First-principles data

NbRh₂Pt intermetallic (space group No. 123) | r2SCAN | free-carrier plasma energy without interband screening: 4.85 eV | minimum unscreened ħω_p over polarizations: 4.71 eV | lowest plasmon energy: 9.46 eV | absorptance averaged over the solar spectrum in the opaque limit: 37 % | visible light transmittance of a 10 nm film: 9 % | width of the hyperbolic frequency range: 0.00 eV
CoPt₆Zn intermetallic (space group No. 123) | r2SCAN | ε″ (interband, 3 eV): 14 | ε″ (interband, 5 eV): 4.9
Al₂SSe₂ (space group No. 12) | r2SCAN+rVV10 | principal EFG component V_zz at the S site: 3.31 ×10²¹ V/m² | η of the EFG at S: 0.91 | abs(C_Q) for S: 5.56 MHz | S NQR frequency ν_NQR (highest line): 3.14 MHz
zirconium tungstate (ZrW₂O₈) (space group No. 164) | r2SCAN + SOC | electronic band gap at the r2SCAN+SOC level: 3.93 eV; vs measured: ZrW2O8 (P213): band gap = 4.0 eV (powder)